Crystal, System, Theory, Remark, Result
ZrTiSe2Te2, two-dimensional (2D) nanosheet, DFT-r2SCAN, doubtful, density of states within about 0.2 eV of the Fermi level 0.214 states/eV per atom
cubic zirconia, -, DFT (LDA), -, mean electron effective mass 0.75 m_e